Calculated properties

crystal; symmetry; method; unit-cell edge length a [angstrom]; lattice parameter b [angstrom]; unit cell dimension c [angstrom]; density [g cm⁻³]; average nearest-neighbor distance ⟨dNN⟩ [angstrom]; average distance from Co to its 2 nearest neighbors [angstrom]
CoLa; P2_1/m, #11; r²SCAN; 3.954; 3.860; 6.352; 7.132; 2.612; 2.281